DFT results

[r²SCAN+rVV10] amorphous SiCN:H dielectric whose H atomic fraction is 39% (represented by Si₃₆N₂₂C₂₈H₅₄), reaction Si-H + H2S → Si-SH + H2 of one molecule with one Si-H bond, at one 1.49 Å bond picked as typical, with the attacked Si bonded to H at 1.49, N at 1.73, N at 1.78 and C at 1.95 Å, and the leaving H to 1 Si (remark: not checked against measurements; the glass is a bond-switching model): initial-state energy (molecule next to the bond) referenced to the free gas and the bare glass = -0.46 eV
[r²SCAN+rVV10] porous organosilicate glass (SiCOH) with a CH3:Si ratio of 2:3 (Si₂₇C₁₈O₄₅H₅₄ model), reaction Si-CH3 + H2O → Si-OH + CH4 of one molecule with one Si-CH3 bond, single typical site: bond length 1.84 Å, Si under attack with 3 O and 1 C neighbors, departing C with 3 H and 1 Si neighbors and angles to the bond of 111°, 111° and 112° (remark: not checked against measurements; the glass is a bond-switching model): initial-state energy (molecule next to the bond) referenced to the free gas and the bare glass = -0.26 eV
[r²SCAN+rVV10] non-crystalline SiOCN with 11 atom % H (represented by Si₄₀O₄₀N₁₈C₁₀H₁₄), reaction Si-C + H2O → Si-OH + H-C of one molecule with one Si-C bond, at a representative 1.88 Å Si–C bond, attacked Si coordinated by 2 O, 1 N and 1 C, leaving C by 2 H and 2 Si at 106°, 106° and 129° to the bond (remark: not checked against measurements; the glass is a bond-switching model): initial-state energy (molecule next to the bond) referenced to the free gas and the bare glass = -0.43 eV
[r²SCAN on r²SCAN+rVV10 geometries] amorphous SiCN:H dielectric whose H atomic fraction is 21% (represented by Si₄₆N₃₂C₂₆H₂₈), reaction Si-C + NH3 → Si-NH2 + H-C of one molecule with one Si-C bond, at one 1.91 Å Si–C linkage selected for a low-energy final state, target Si bonded to 2 N and 2 C, leaving C to 1 H and 3 Si, with Si–C–X angles of 84°, 114° and 122° (remark: not checked against measurements; the glass is a bond-switching model; this glass's gap and easiest reactions may be those of defects): initial-state energy (molecule next to the bond) referenced to the free gas and the bare glass = 0.82 eV